With a learned potential (on structures that it relaxed and DFT didn't), we obtain for Al3 La5 O18 Ti3 in #12 (ion: Cu, by: interstitial, directions: 1) a lowest barrier to long-range interstitial Cu migration from a machine-learned interatomic potential of 5.38 eV.
Calculations on C1 Ta1 Ti1 in #2 (ion: Cu, by: interstitial, directions: 1) with a learned potential (on structures that it relaxed and DFT didn't) yield a lowest barrier to long-range interstitial Cu migration from a machine-learned interatomic potential of 2.01 eV.
Calculations on V5O6 in C2/m (ion: Cu, by: interstitial, directions: 1) with a learned potential (on structures that it relaxed and DFT didn't) yield a lowest barrier to long-range interstitial Cu migration from a machine-learned interatomic potential of 3.58 eV.
Calculations on MnTiO$_{3}$-II (ion: Cu, by: interstitial, directions: 1) with a learned potential (on structures that it relaxed and DFT didn't) yield a lowest barrier to long-range interstitial Cu migration from a machine-learned interatomic potential of 0.19 eV.
With a learned potential (on structures that it relaxed and DFT didn't), we obtain for Al3 Ge1 N5 Zn1 in #8 (ion: Cu, by: interstitial, directions: 1) a lowest barrier to long-range interstitial Cu migration from a machine-learned interatomic potential of 1.92 eV.
Calculations on Mg3 O8 V2 in #212 (ion: Cu, by: interstitial, directions: 1) with a learned potential (on structures that it relaxed and DFT didn't) yield a lowest barrier to long-range interstitial Cu migration from a machine-learned interatomic potential of 2.29 eV.
Calculations on Ca5 H2 O8 Si2 in #14 (ion: Cu, by: interstitial, directions: 1) with a learned potential (on structures that it relaxed and DFT didn't) yield a lowest barrier to long-range interstitial Cu migration from a machine-learned interatomic potential of 1.92 eV.
With a learned potential (on structures that it relaxed and DFT didn't), we obtain for Fe1 Ni2 O6 Ta1 in #146 (ion: Cu, by: interstitial, directions: 1) a lowest barrier to long-range interstitial Cu migration from a machine-learned interatomic potential of 0.91 eV.
With a learned potential (on structures that it relaxed and DFT didn't), we obtain for Fe1 Ga1 In2 O6 in #146 (ion: Cu, by: interstitial, directions: 1) a lowest barrier to long-range interstitial Cu migration from a machine-learned interatomic potential of 1.54 eV.
Calculations on Cr2 Ni5 O8 in #147 (ion: Cu, by: interstitial, directions: 1) with a learned potential (on structures that it relaxed and DFT didn't) yield a lowest barrier to long-range interstitial Cu migration from a machine-learned interatomic potential of 3.24 eV.
With a learned potential (on structures that it relaxed and DFT didn't), we obtain for Ba7 Hf6 Nb2 O24 in #166 (ion: Cu, by: interstitial, directions: 1) a lowest barrier to long-range interstitial Cu migration from a machine-learned interatomic potential of 3.53 eV.
Calculations on Al1 Cr1 O6 V2 in #146 (ion: Cu, by: interstitial, directions: 1) with a learned potential (on structures that it relaxed and DFT didn't) yield a lowest barrier to long-range interstitial Cu migration from a machine-learned interatomic potential of 1.86 eV.
Calculations on MgAs2O6 in P42/mnm (ion: Cu, by: interstitial, directions: 1) with a learned potential (on structures that it relaxed and DFT didn't) yield a lowest barrier to long-range interstitial Cu migration from a machine-learned interatomic potential of 0.84 eV.
Calculations on Bi2 Ca2 Mg2 O9 in #165 (ion: Cu, by: interstitial, directions: 1) with a learned potential (on structures that it relaxed and DFT didn't) yield a lowest barrier to long-range interstitial Cu migration from a machine-learned interatomic potential of 0.86 eV.